Computed values

## the reaction Co(CH2CHCH2)(CO)3* + H* → Co(CO)3* + CH3CHCH2* on Si-terminated CoSi2(111)
r2SCAN+rVV10//rev-vdW-DF2 results
remark: the same calculation in rev-vdW-DF2 missed its lab check; an adsorbed state has a lower form, perhaps behind a barrier; the path may rise further; a lower path, on which other bonds change too, may exist; only an estimate, as no saddle converged
activation energy Ea (reference: reactants adsorbed separately): 0.94 eV

## reaction Ni(tmeda)Cl2* + SiI3* → Ni(tmeda)Cl* + SiClI3* on Si-terminated NiSi2(111), tmeda: tetramethylethylenediamine
RPBE//rev-vdW-DF2 results
remark: the path may rise further; only an estimate, as no saddle converged
activation energy Ea (reference: reactants adsorbed separately): 0.72 eV